Computed values

- gaseous Y(OEt)3, name: triethoxoyttrium: ωB97M-V//ωB97X-D3(BJ) (remark: not checked against measurements) vertical ionization potential 9.27 eV, ionization energy (adiabatic) 8.50 eV, vertical EA 0.12 eV, adiabatic electron affinity EA_ad 0.36 eV, vertical detachment energy (VDE) of the anion 0.57 eV
- gaseous MgCpPh, name: (cyclopentadienyl)(phenyl)magnesium: B2GP-PLYP-D3(BJ)//ωB97X-D3(BJ) (remark: not checked against measurements) vertical ionization potential 8.60 eV, ionization energy (adiabatic) 7.81 eV, adiabatic electron affinity EA_ad 0.08 eV, vertical detachment energy (VDE) of the anion 0.67 eV
- gaseous RhFCl, name: chlorofluororhodium: r²SCAN-D4//ωB97X-D3(BJ) (remark: not checked against measurements; this method's vertical and adiabatic electronic energies are in an impossible order, so at least one is poor) vertical ionization potential 10.03 eV
- gaseous Sn(hmds)(OH), name: (bis(trimethylsilyl)amido)(hydroxo)tin: r²SCAN-D4//ωB97X-D3(BJ) (remark: not checked against measurements) vertical ionization potential 7.99 eV, ionization energy (adiabatic) 7.53 eV, vertical EA 0.53 eV, adiabatic electron affinity EA_ad 0.97 eV, vertical detachment energy (VDE) of the anion 1.37 eV
- gaseous LaOBr, name: bromooxolanthanum: r²SCAN-D4//ωB97X-D3(BJ) (remark: not checked against measurements; this method's vertical and adiabatic electronic energies are in an impossible order, so at least one is poor) vertical ionization potential 8.70 eV, ionization energy (adiabatic) 8.85 eV
- gaseous ZrCl3(NMe2), name: trichloro(dimethylamido)zirconium: CCSD(T)//ωB97X-D3(BJ) (remark: not checked against measurements) vertical ionization potential 9.37 eV, vertical EA 0.35 eV, adiabatic electron affinity EA_ad 0.98 eV, vertical detachment energy (VDE) of the anion 1.58 eV
- gaseous V(vinyl)4, name: tetravinylvanadium: B2GP-PLYP-D3(BJ)//ωB97X-D3(BJ) (remark: not checked against measurements) vertical ionization potential 6.79 eV, AIE (cation rearranges) 4.96 eV, vertical EA 1.37 eV, adiabatic electron affinity EA_ad 1.84 eV, vertical detachment energy (VDE) of the anion 2.13 eV
- gaseous Nb(tBu)F4, name: (tert-butyl)tetrafluoroniobium: B2GP-PLYP-D3(BJ)//ωB97X-D3(BJ) (remark: not checked against measurements) vertical ionization potential 9.98 eV, vertical EA 0.99 eV, adiabatic electron affinity EA_ad 1.60 eV, vertical detachment energy (VDE) of the anion 2.05 eV